First-principles data

With RPBE//rev-vdW-DF2, we obtain for the reaction Ru(dmpd)* + O* → Ru* + CH3C(CH2)CHC(CH3)CH2O* on Ru(10-11) (dmpd: 2,4-dimethylpentadienyl) (remark: this method puts whole depositions too far uphill) a reaction energy (each species adsorbed separately) of 1.17 eV.
With rev-vdW-DF2, we obtain for the elementary step cyclo[C(CHC)CHCHCHCHCH]* + O* -> cyclo[C(CC)CHCHCHCHCH]* + OH* on the Mo(111) surface (remark: not checked against measurements) a reaction energy (each species adsorbed separately) of 0.50 eV.